DFT results

ordered In0.5Al0.5P [P-4m2, #115], aluminum-site sodium (Na_{Al}), growth conditions chosen to minimise the dopant's formation energy, chemical potentials of -0.73 eV (Na) and -1.21 eV (Al) referenced to the elements | r²SCAN with HSE06 band edges + a polaron self-interaction correction (remark: not checked against measurements) | formation energy E_f of the defect with charge -1 for a Fermi level at the top of the valence band: 3.36 eV